Calculated properties

We ran one-shot HSE06 on r2SCAN+rVV10 orbitals and geometries on a free-standing (010) film of 6 cation layers cut from antipolar orthorhombic (Pbca) HfO2 (indexed on a 10.0 × 5.2 × 5.0 Å cell, with 2 H2O taken up on each face per 50 Å² cell) (remark: the same calculation in r2SCAN+rVV10 missed its lab check; the bare film is only metastable) and found that its total-energy change on adsorption per H2O added to the pristine slab (negative if stabilizing) is -2.102 eV.
When a free-standing (100) film of 6 cation layers cut from polar orthorhombic (Pca21) Hf0.5Zr0.5O2 (polar axis c, Hf and Zr in alternate planes, with 1 HCl taken up on each face per 26 Å² cell) is calculated with r2SCAN on r2SCAN+rVV10 geometries (remark: not checked against measurements; the bare film is only metastable), the total-energy change on adsorption per HCl added to the pristine slab (negative if stabilizing) is -1.513 eV.
When a freestanding (001)-oriented tetragonal ZrO2 (P42/nmc) thin film with a thickness of 6 cation layers (Miller indices referred to a 3.6 × 3.6 × 5.2 Å cell, NH substituted for O, 1 per 26 Å² surface cell on each side) is calculated with r2SCAN on r2SCAN+rVV10 geometries (remark: not checked against measurements; the bare film is only metastable), the ΔE per O → NH substitution vs. the bare slab (NH3 in, H2O out, negative if favorable) is 1.121 eV.